Simulation summary

orthorhombic Ir2CaBaGe6 [Amm2, orthorhombic] (P = 3 GPa) was studied in HSEsol+SOC, where its density of states within about 0.2 eV of the Fermi energy equals 0.302 states/eV per atom.
Within HSE06, rhombohedral Nb4C3 [R3m, rhombohedral] is found to have a density of states within about 0.2 eV of the Fermi energy of 0.224 states/eV per atom.
orthorhombic GaIrRuCa2Si [Pmm2, orthorhombic] (+2.25% shear, axes [010] and [100]) was studied in mBEEF, where its density of states within about 0.2 eV of the Fermi energy equals 0.266 states/eV per atom and its τ_shear equals 1.554 GPa.
Within HSE06, cubic InAgIrZr [F-43m, cubic] (with the lattice vectors of ZrIrCuIn) is found to have a density of states within about 0.2 eV of the Fermi energy of 0.578 states/eV per atom and an average Fermi velocity of 4.699 10⁵ m/s.
rhombohedral NiLaSi2 [R3m, rhombohedral] was studied in HSE06, where its density of states within about 0.2 eV of the Fermi energy equals 0.411 states/eV per atom and its average Fermi velocity equals 4.685 10⁵ m/s.
rhombohedral Sn5C3 [R3m, rhombohedral] was studied in r²SCAN, where its density of states within about 0.2 eV of the Fermi energy equals 0.194 states/eV per atom.
η-Sn4Au [Ccce, orthorhombic] (uniaxial [001] strain of -0.8%) was studied in GGA-PBEsol, where its density of states within about 0.2 eV of the Fermi energy equals 0.440 states/eV per atom, its ΔE vs. the undeformed cell equals 0.368 meV per atom and its uniaxial stress (+ tensile, − compressive) equals -0.505 GPa.
Within HSE03, rhombohedral Sn3Te4 [R-3m, rhombohedral] is found to have a density of states within about 0.2 eV of the Fermi energy of 0.538 states/eV per atom.
LaNiO3 [Imma] (+2.25% shear strain between [010] and [001]) was studied in optB88-vdW, where its density of states within about 0.2 eV of the Fermi energy equals 0.312 states/eV per atom.
Within rMS-RPBEl, trigonal Sn2AuPd [P-3m1, trigonal] is found to have a density of states within about 0.2 eV of the Fermi energy of 0.342 states/eV per atom.
Within vdW-DF3-opt1, orthorhombic CdZn3Cu2Ru2 [Fmmm, orthorhombic] (biaxially strained by +2% in the (001) plane) is found to have a density of states within about 0.2 eV of the Fermi energy of 0.489 states/eV per atom, a ΔE vs. the undeformed cell of 7.268 meV per atom and an average in-plane normal stress (+ tensile, − compressive) of 4.547 GPa.
Within r²SCAN, tetragonal V3Ti [P4/mmm, tetragonal] (with the lattice vectors of TiNb3) (remark: doubtful) is found to have a density of states within about 0.2 eV of the Fermi energy of 1.157 states/eV per atom, an average Fermi velocity of 2.188 10⁵ m/s, a spin polarisation near the Fermi level of -42.61 % and a maximum local spin moment of 2.240 μB.
AuGaO2 [R-3m] (at 5 GPa) was studied in LDA, where its density of states within about 0.2 eV of the Fermi energy equals 0.061 states/eV per atom.
orthorhombic GaV [Cmcm, orthorhombic] (biaxially strained by -0.75% in the (001) plane) was studied in r2SCAN+SOC, where its density of states within about 0.2 eV of the Fermi energy equals 0.457 states/eV per atom, its average Fermi velocity equals 2.986 10⁵ m/s, its ΔE vs. the undeformed cell equals 1.085 meV per atom and its average in-plane normal stress (+ tensile, − compressive) equals -1.758 GPa.
Within HSE06, cubic InScLuMg [F-43m, cubic] is found to have a density of states within about 0.2 eV of the Fermi energy of 0.541 states/eV per atom, an average Fermi velocity of 4.328 10⁵ m/s, a polycrystalline shear modulus in the Voigt-Reuss-Hill approximation of 32.67 GPa, a polycrystalline Young's modulus (Hill) of 83.20 GPa, an elastic stiffness c11 of 74.64 GPa and an elastic stiffness c12 of 54.50 GPa.
tetragonal AuIrY2C [P4/mmm, tetragonal] was studied in GGA-PBEsol, where its density of states within about 0.2 eV of the Fermi energy equals 0.318 states/eV per atom, its polycrystalline shear modulus in the Voigt-Reuss-Hill approximation equals 62.69 GPa, its polycrystalline Young's modulus (Hill) equals 162.6 GPa, its elastic stiffness c11 equals 222.2 GPa, its elastic stiffness c12 equals 45.24 GPa and its elastic stiffness c13 equals 68.27 GPa.